Computed values

* barium metaniobate(010) surface [Pmma, no. 51], a half-occupied layer of BaO2 termination above Nb2O4, from the bulk band edges: r²SCAN ionization potential 5.65 eV
* Hf2NbTe2 [I4/mmm]: r2SCAN+rVV10 states at Fermi level with spin-orbit coupling 0.44 per eV per atom
* barium trisulfide [P-421m, no. 113], N dopant on a S site (NS), crystallographic site 4e, x/a = 0.18, y/b = 0.68, z/c = 0.48: r2SCAN+rVV10 with HSE06 band edges transition level above valence band (+1/0) 0.49 eV, transition level below conduction band (+1/0) 1.98 eV, transition level above valence band (0/-1) 1.74 eV, transition level below conduction band (0/-1) 0.74 eV
* Bi1.467Ga0.533Te3 [R-3m, no. 166], statistically disordered mixed crystal: r2SCAN+rVV10 (remark: The cell didn't keep the structure that is given, since its atoms moved up to 1.1 Å from their sites, so its values are those of a distorted form) mixing energy 4.2 meV/atom, interaction parameter 0.054 eV per shared site, density 7.01 g/cm³, volume above Vegard's law 5.6 %
* Ru3Sn7 [Im-3m, no. 229]: r²SCAN nearest neighbours (Ru–Sn) 2.75 Å
* Ag1.8Cu0.2ZnSnS4 [I-42m, no. 121], statistically disordered mixed crystal: r²SCAN volume 22.6 Å³ per atom
* Li2Mg2(SO4)3 [Pbcn], interstitial H: DD-RSH-CAM transition level above valence band (+1/-1) 6.82 eV, transition level below conduction band (+1/-1) 4.23 eV
* ZrCo4Zn [F-43m], (110) surface, ending in half a plane of Co over ZrCo2Zn: r²SCAN outer atoms move out from slab middle (Co) -0.14 Å
* indium gallium zinc oxide [P2/m, no. 10], defect pair of a Sn dopant on an In site and a W dopant on an In site (SnIn–WIn), modeled as an ordered alloy: HSE net spin moment (charge +3) 1 μB, net spin moment (charge +2) 2 μB
* gamma-Sr2GeSe4, F dopant on a Se site (FSe), crystallographic site 4b, atomic coordinates (0.25, 0.08, 0.81): r2SCAN+rVV10 with HSE06 band edges (remark: further charges may be stable) transition level above valence band (+1/-1) 1.69 eV, transition level below conduction band (+1/-1) 1.01 eV
* MgHfN2 [R-3m], (10-14) surface, ending in MgHfN2 over MgHfN2, from the bulk band edges: r²SCAN electron affinity 2.74 eV
* ordered CdTe0.875Se0.125 [F-43m, no. 216], Cd vacancy (VCd), 16e site at (0.62, 0.62, 0.62), most favorable growth conditions for the defect: r2SCAN+rVV10 with HSE06 band edges formation energy with Fermi level at valence band top (charge +2) 1.79 eV, formation energy with Fermi level at valence band top (charge +1) 2.62 eV, formation energy with Fermi level at valence band top (charge 0) 2.02 eV, formation energy with Fermi level at valence band top (charge -1) 2.32 eV, formation energy with Fermi level at valence band top (charge -2) 2.70 eV
* Cd2ZnO3 [Imm2, no. 44], Dy dopant on a Cd site (DyCd), under the most favorable growth conditions for the defect: r2SCAN with HSE06 band edges (remark: further charges may be stable; Its formation energy is below zero at every Fermi level, so either the crystal takes up this defect in bulk, or a competing phase that would limit it isn't listed) formation energy with Fermi level in mid gap -0.96 eV
* CsRb2SiF7(110) surface [P4/mbm, no. 127], a half-occupied layer of Cs2F2 termination above Rb: r²SCAN surface energy 0.26 J/m²
* ordered Cd0.2Zn0.8Se(001) surface [I-4m2, no. 119], a half-occupied layer of Cd termination above Se: r²SCAN outer atoms move out from slab middle (Cd) -1.26 Å
* Nb2Rh2GaSb(110) surface [I-42d, no. 122], Nb2Rh2GaSb termination above Nb2Rh2GaSb, from the bulk band edges: HSE electron affinity 3.58 eV
* β-zirconium nitride bromide(0001) surface, Br termination above Zr: r2SCAN+rVV10 theoretical gap at face 1.73 eV
* cubic gallium monophosphide, defect pair of a Mg dopant on a Ga site and a S dopant on a P site (MgGa–SP): r²SCAN binding energy (positive if they attract) (Mg_Ga(-1) + S_P(+1) → Mg_Ga–S_P(0)) 0.83 eV
* RhCuGa2 [Cmme], (110) surface, ending in RhCuGa2 over RhCuGa2: r²SCAN work function 4.73 eV
* LaNi2Ge2 [I4/mmm], (001) surface, ending in Ge over 2 Ni: r²SCAN work function 4.70 eV
* V0.25Mn0.75O2 [Pnma, no. 62], statistically disordered mixed crystal: r2SCAN+U volume 10.2 Å³ per atom
* ZnMn2F6(001) surface [P42/mnm, no. 136], MnF2 termination above MnF2, from the bulk band edges: r2SCAN+U ionization potential 5.69 eV
* C14H14Cl2N4Zn(100) surface [P21, no. 4], H (out of CH2) termination above H (out of NH), H, a half-occupied layer of C, C, N (out of NH), Cl, CH (out of CH2) and CH3, from the bulk band edges: r2SCAN+rVV10 electron affinity 1.43 eV
* ordered Ga0.25Al0.75N [Cm, no. 8], Ga vacancy (VGa): r2SCAN with HSE06 band edges transition level above valence band (0/-1) 2.04 eV, transition level below conduction band (0/-1) 2.85 eV, transition level above valence band (-2/-3) 3.22 eV, transition level below conduction band (-2/-3) 1.67 eV
* C6H2Cl3OTl [C2/c], (001) surface, ending in H over Cl, from the bulk band edges: r2SCAN+rVV10 ionization potential 5.18 eV
* BaAu2P4 [Fddd], interstitial H, in the growth that favours it most: r2SCAN with HSE06 band edges (remark: further charges may be stable) formation energy with Fermi level at valence band top (charge +1) 0.76 eV, formation energy with Fermi level at valence band top (charge -1) 2.10 eV
* Sr3Mg2Cu2As4 [P-3m1, no. 164], As vacancy (VAs), Wyckoff 2d, x = 1/3, y = 2/3, z = 0.61: r2SCAN with HSE06 band edges transition level above valence band (+1/0) 0.86 eV, transition level below conduction band (+1/0) 0.14 eV
* arsenopyrite-type RuSbS(010) surface, SbS termination above Ru, from the bulk band edges: HSE electron affinity 3.92 eV
* Y2Rh2In3(31-1) surface [C2/m, no. 12], Rh termination above Y: r²SCAN work function 3.76 eV
* ordered MoSe0.5S1.5(0001) surface [P-6m2, no. 187], S termination above Mo, S, S, Mo, S and Se, from the bulk band edges: r2SCAN+rVV10 electron affinity 4.58 eV
* CuAuSn(101) surface [I4/mmm, no. 139], a half-occupied layer of Cu termination above Au: r²SCAN work function 4.57 eV
* Zn2TeS [Cm], N on S's site, site 2a at 0.18 0 0.05: HSE transition level above valence band (0/-1) 0.05 eV, transition level below conduction band (0/-1) 2.06 eV